First-principles data

Formula	Symmetry	System	Method	Remark	Result
Ba2HoTaO6	Fm-3m	-	HSE	-	maximum local spin moment 3.936 Bohr magnetons
Cr$_5$W	C2/m, monoclinic	-	PET-OMat-S (machine-learned potential)	-	volume per atom 12.4 Å3/atom
BaGaZn	P$\bar{6}$m2, hexagonal	neutral Ga self-interstitial (Ga$_\text{i}$), supercell of 24 atoms	GGA-PBEsol	-	DOS within ~0.4 eV of E$_F$ 0.760 states/eV per atom
AlInMg$_4$Pt$_2$	P$\bar{6}$m2, hexagonal	Sn-for-In substitution (SnIn), 1 out of 4	GGA-PBEsol	doubtful	DOS within ~0.4 eV of E$_F$ 0.266 states/eV per atom